First-principles data

[HSE06] near-interface Si vacancy with 3 added H in an amorphous SiO2/amorphous InGaZnO4 stack, 1.8 Å into the a-SiO2 from interface 1 (remark: one site in one model; this method missed its lab check): isotropic HFCC (17O) of the atom with the largest spin population, charge state +2 = -54.4 MHz
[HSE06] a C dangling bond (backed by three Si) with added O near the interface of SiO2 on the polar faces of 4H-SiC, 0.9 Å into the 4H-SiC from interface 2, the C face, (000-1), of 4H-SiC against SiO2 (remark: one site in one model; this method missed its lab check): isotropic HFCC (17O) of the atom with the largest spin population, charge state 0 = -43.6 MHz